Simulation summary

a-SiO<sub>2</sub> slab carrying 1.4 free OH per nm² of surface, etch step (*O)3Si(OH) + HF(g) + H2O(g) → (*O)3SiF + H2O(g) + H2O(g) (HF replacing OH, with H2O as the proton's relay), scission of the 1.62 Å bond at the Si with starting Si-O bonds of 1.62, 1.63, 1.65 and 1.66 Å, in-plane cell area 1.45 nm²; rev-vdW-DF2//r2SCAN+rVV10 (remark: not checked against measurements; one patch of a glass that a learned potential made; one site of one small amorphous model; the surface is metastable, as it has a lower form); total binding energy of the two coadsorbed reactants relative to the free molecules and surface (negative if bound) -1.24 eV; energy of reaction for infinitely separated reactants and products -0.36 eV; adsorbed product complex energy with respect to the isolated reactants -1.05 eV; ΔE<sub>des</sub> for removal of both gas-phase products 0.68 eV